{"formula": "CH3O* on Cl-precovered Ir(111), 7.8 Cl nm⁻²", "case": "1.03 nm² of surface per periodic cell", "xc": "rev-vdW-DF2", "remark": "this method missed its lab check on clean surfaces; the layer rearranges into a higher form than its reference, and a lower one may exist; the search may have missed a lower arrangement of the layer", "ΔE_form with CH4, H2O and H2 gases as the energy reference [eV]": 1.75, "adsorption energy relative to that on the clean surface (positive = destabilized) [eV]": 0.62}
{"formula": "single F-for-O substitution in an amorphous oxide with cation composition In:Ga:Zn = 1:2:1", "case": "on the site of the oxygen atom that had bonds of 1.83, 2.06 and 2.19 Å to Ga, In and Zn, EF at the bottom of the conduction band, with respect to ½F2 and ½O2", "xc": "r2SCAN meta-GGA", "remark": "a learned potential made the glass; not checked against measurements; one site in one model; may include the glass's own relaxation; in a larger cell the conduction band may take its electrons; includes a lasting rearrangement of the glass", "E_f (q = -1) [eV]": 0.24}
{"formula": "O vacancy in the vicinity of the a-InGaZnO4/a-SiO2 interface", "case": "with the Fermi level at the a-InGaZnO4 VBM and O2 molecules as reference state, 5.4 Å into a-InGaZnO4 from interface 1, bonds to 2 gallium, 1 indium and 1 zinc", "xc": "HISS", "remark": "one site in one model; not converged with the cell's size; a lower structure may be missing; not checked against measurements", "E_f (q = +2) [eV]": -3.18}
{"formula": "interstitial O2 molecule in a-InZnO with In:Zn = 1:3", "case": "site: beside a void, form at q = 0: triplet O2, metal bonds: none on either O, EC − EF = 0 eV, reference: O2(g)", "xc": "HSE06 hybrid DFT", "remark": "a learned potential made the glass; not checked against measurements, and a related check on crystals missed; without dispersion; one site in one model", "E_f (q = 0) [eV]": 1.39, "E_f (q = -1) [eV]": 1.09, "E_f (q = -2) [eV]": 0.72}
{"formula": "W(C2H5)F2 adsorbed on W(110)", "xc": "optB88-vdW//rev-vdW-DF2", "remark": "the same calculation in rev-vdW-DF2 missed its lab check", "formation energy relative to W(s), CH4(g), HF(g) and H2(g) [eV]": -1.37}
{"formula": "single N-for-O substitution in an amorphous oxide with cation composition In:Ga:Zn = 3:2:1", "case": "nearest neighbors of the original O atom: Ga (1.88 Å), Zn (1.98 Å), In (2.36 Å), In (2.58 Å), EF = EC, vs. ½N2 and ½O2", "xc": "HSE06 (relaxed in HSE06)", "remark": "a learned potential made the glass; not checked against measurements, and a related check on crystals missed; one site in one model", "E_f (q = 0) [eV]": 4.43, "E_f (q = -1) [eV]": 3.29}
{"formula": "SiCl2SiCl3(ads) on TaSi2(10-12) with Si termination", "xc": "RPBE//rev-vdW-DF2", "remark": "the same calculation in rev-vdW-DF2 missed its lab check", "ΔE_form with HCl, SiH4 and H2 gases as the energy reference [eV]": -3.34}
{"formula": "NH adsorbed on the Al/Ni-terminated NiAl(110) surface", "xc": "rev-vdW-DF2", "remark": "this method missed its lab check", "E_form using NH3 gas and H2 gas as references [eV]": -0.32}